1. CrFePt2 [Pmm2]: PBEsol+DMFT (remark: not the ground state) maximum PM-phase persistent d-shell moment 2.076 Bohr magnetons, instantaneous d-shell moment (maximum over sites) 2.533 Bohr magnetons
2. C20H20S2 [P-1], pressure: 2 GPa: LDA (remark: doubtful) electron effective mass 2.55 mₑ
3. Cu2CdSiS2Se2 [C2]: r²SCAN+D4+SOC E_f -0.58 eV atom⁻¹
4. Ni2CoCuIn2 [P3m1], -1.5% biaxial strain in the (0001) plane: r2SCAN magnetization M 0.27 μB per atom
5. CaPb2Hf3O9 [Cmmm], pressure: 4.5 GPa: r2SCAN volume 13.5 Å3/atom
6. Fe2Al3Si [Fd-3m]: r2SCAN volume 12.6 Å3/atom
7. LaY2Co4In2 [C2/m]: SevenNet-l3i5 (machine-learned potential) minimum optical phonon frequency ω_min at the Γ point (imaginary modes negative) 65.32 cm^-1
8. Ag2Al2S3Te [C2], ε_[001] = +1.6%, uniaxial: PBEsol electron effective mass 0.19 mₑ
9. chalcopyrite ZnGeP2 [I-42d], -1.5% biaxial strain in the (110) plane: HSE06 calculated energy band gap 1.88 eV; vs experiment: unstrained ZnGeP2 (I-42d): band gap = 2.2 eV
10. Cd3N2 [R-3c]: PBEsol DOS within ~0.2 eV of EF 0.119 states/eV per atom
11. Nb3Mo3Ni2 [P4mm]: LDA DOS within ~0.2 eV of EF 0.922 states/eV per atom
12. La3Al15Ge5O37 [Cc]: MACE-MPA-0 (machine-learned potential) volume 10.7 Å3/atom
13. Hf3S4Te2 [P3m1]: r2SCAN (remark: doubtful: it includes the strain energy of another functional's geometry) E_f -1.52 eV atom⁻¹
14. Mo2Cr3Fe [R-3m]: r2SCAN (remark: doubtful: a missing or small moment may come from starting with too little spin, or none) E_f 0.31 eV atom⁻¹
15. V5Mn4Cu [P4/mmm]: MACE-MPA-0 (machine-learned potential) incompressibility 191 GPa
16. Ta2Co3Si [P6_3/mmc]: PBEsol volume 12.4 Å3/atom